Simulation summary

α-cristobalite SiO2(101) with 4.9 Q³ silanols/nm², surface O atom (bonded to Si, and to Si of the adsorbate; 0.4 Å below the adsorbate-free surface's top heavy atom) beside the adsorbed product of the step O-SiMe3* + H → O-SiMe2(CH2)* + H2 (earlier: SiMe3(NMe2) binds at O-H and loses NMe2 as HNMe2), adsorption density 0.61 nm⁻² by r²SCAN on r²SCAN+rVV10 geometries (remark: the product may have lower forms) => Bader atomic charge q(O) in the electronic ground state -1.64 e, Bader charge of O with the core hole (hole charge included) -0.92 e
am-Al2O3 with a surface F concentration of 7.2 at./nm², O atom (bonded to H and C, and to Al of the surface) of intact adsorbed EtOH, adsorption density 0.90 nm⁻² by r²SCAN on r²SCAN+rVV10 geometries (remark: one small patch, and a learned potential made the glass; the surface is metastable, as it has a lower form) => Bader atomic charge q(O) in the electronic ground state -1.25 e, Bader charge of O with the core hole (hole charge included) -0.78 e, increase in the adsorbate's Bader electron population with the core hole (an overestimate of the charge transfer) 0.10
hydroxyl-covered monoclinic HfO2(-111) with OH densities of 2.3 nm⁻² (terminal) and 2.3 nm⁻² (bridging), surface O atom (bonded to 3 Hf, and to Hf of the adsorbate; 1.0 Å below the adsorbate-free surface's top heavy atom) beside the adsorbed product of the step O-H* + O-Hf(OMe)3* → (O)2Hf(OMe)2* + MeOH (earlier: Hf(OMe)4 monomer binds at O-H and loses OMe as MeOH), adsorption density 0.76 nm⁻² by r²SCAN on r²SCAN+rVV10 geometries (remark: the product may have lower forms) => Bader atomic charge q(O) in the electronic ground state -1.36 e, Bader charge of O with the core hole (hole charge included) -0.82 e
InGaZnO4 (space group P2/m), Hf on In's site next to Li on Zn's site, Ga and Zn ordered in rows, charge 0, on the In site with 6 O at 2.17 to 2.23 Å by DFT-r2SCAN => Bader atomic charge at a single O site (distance to defect centre: 3.2 Å) -1.33 e, Bader atomic charge at a single O site (distance to defect centre: 3.6 Å) -1.31 e, Bader atomic charge at a single O site (distance to defect centre: 3.8 Å) -1.31 e, Bader atomic charge at a single Ga site (distance to defect centre: 4.1 Å) 1.89 e, Bader atomic charge at a single O site (distance to defect centre: 4.2 Å) -1.30 e, Bader atomic charge at a single O site (distance to defect centre: 4.3 Å) -1.30 e